Simulation summary

Compound	Space group	System	Theory	Remark	Result
HfTaS2Se2	P2/m	-	PET-OMAD-S (machine-learned potential)	doubtful: it includes the strain energy of another functional's geometry	formation energy from the elements -1.20 eV atom⁻¹
TiCo$_{2}$NiSi$_{2}$	P2$_{1}$/m	-	r2SCAN	-	cell volume per atom 11.7 Å³ per atom
Ru$_{4}$RhAl$_{5}$	-	(110)-oriented slab, around 9 Å thick, {310} surface in the parent cubic setting, substitutional Pt on the outermost Al sites	rev-vdW-DF2	-	calculated band gap 0.00 eV
VSi$_{2}$O$_{6}$	C2/c	-	r2SCAN	-	lattice parameter a 9.466 Å; cell length b 8.678 Å; unit-cell parameter c 5.300 Å; mass density 3.298 g/cc; ⟨d$_{NN}$⟩ 1.641 Å; cell angle beta (conventional cell) 110.0 °
Nb$_{3}$Mo$_{13}$	Pm$\bar{3}$m	neutral vacant Mo site (site 1 of 4), supercell of 32 atoms	r2SCAN	-	average outward relaxation of the first-neighbor shell around the defect -0.024 Å; largest atomic shift in the host crystal 0.024 Å
ordered Cu$_{3}$In$_{0.5}$Ga$_{0.5}$	P$\bar{6}$m2	neutral vacant Cu site (site 1 of 2), supercell of 24 atoms	r2SCAN+D4	-	N(E) within ~0.4 eV of E$_{F}$ 0.308 states/eV per atom
TiTaMo$_{2}$	P4mm	-	BEEF-vdW	-	N(E) within ~0.4 eV of E$_{F}$ 1.026 states/eV per atom
Nb$_{4}$GaSb$_{2}$	I4/mcm	(101) slab, 8.9 Å thin film	r2SCAN	-	work function Φ 4.10 eV
Ti$_{2}$Bi	I4/mmm	-	r2SCAN	-	lattice parameter a 4.150 Å; unit-cell parameter c 14.26 Å
WRuO$_{4}$	Cmmm	(100) slab, 13.5 Å thin film	r2SCAN	-	⟨d$_{NN}$⟩ 1.919 Å; separation of the film's two opposite outermost atomic planes 13.39 Å; shortest interatomic contact 1.789 Å
Ir$_{3}$Rh	C2/m	neutral vacant Ir site (site 3 of 3), 32-atom host supercell, Ir-rich regime	r2SCAN	-	formation energy E$_{f}$ 1.89 eV
ordered W$_{1.5}$Mo$_{0.5}$Cr	P4/mmm	(110) slab, 8.6 Å thin film	r2SCAN+rVV10	-	surface energy γ 3.71 J/m²
Pd$_{5}$CuGa$_{6}$	Cmmm	-	r2SCAN	-	N(E) within ~0.4 eV of E$_{F}$ 0.289 states/eV per atom
MgHfSn$_{2}$	R$\bar{3}$m	(10$\bar{1}$0) slab, 5.7 Å thin film	r2SCAN	-	work function Φ 3.84 eV
CuGa$_{3}$AsPTe$_{2}$	I2$_{1}$2$_{1}$2$_{1}$	-	PET-MAD-S 1.6+D3(BJ) (machine-learned potential)	-	bulk elastic modulus 62 GPa
NbAu$_{2}$	P6/mmm	Nb-site Ag, 1 of 9 replaced	r2SCAN+SOC	-	N(E) within ~0.4 eV of E$_{F}$ 0.386 states/eV per atom